* dimercury difluoride (HgF) (space group No. 186): HSE12 calculated band gap 0.00 eV
* ZnCd$_{4}$S$_{4}$Se (space group No. 1): sX-LDA calculated band gap 1.75 eV
* krypton (Kr) (space group No. 225), at p = 1 GPa: HSE06+D3 calculated band gap 8.76 eV [experiment: Kr (solid, Fm-3m) at ambient pressure: band gap 11.7 eV (from Wannier series limit, n=2 and 3 lines, optical exciton series)]
* SrTe$_{3}$ (space group No. 113), at p = 1 GPa: HSE06 hybrid DFT calculated band gap 1.21 eV
* Hf$_{2}$Zr$_{2}$Se$_{7}$Te (space group No. 6): B3PW91 calculated band gap 0.84 eV
* C28H16S2 (space group P21/c), at 6 GPa: HSE06+D3(BJ) (remark: doubtful: the cell isn't fully relaxed) calculated band gap 1.98 eV
* IrPt$_{4}$Ni$_{3}$ (space group No. 139): PBEsol+DMFT calculated band gap 0.00 eV
* BaSrY2O5 (space group P-1), P-1 order with 100% unlike pairs: DFT (PBEsol) calculated band gap 3.01 eV
* CuNCO (space group No. 11), (001) in-plane biaxial strain of -1.5%: GLLB-SC calculated band gap 5.26 eV
* K$_{2}$CaBr$_{4}$ (space group No. 139), constrained to the Rb$_{2}$CaBr$_{4}$ lattice: rMS-RPBEl calculated band gap 4.70 eV
* K2CoTe2 (space group Ibam), spins ferromagnetic: HSE06 hybrid DFT calculated band gap 0.00 eV
* diyttrium triselenide (Y$_{2}$Se$_{3}$) (space group No. 164): GW (G0W0@PBEsol) calculated band gap 1.97 eV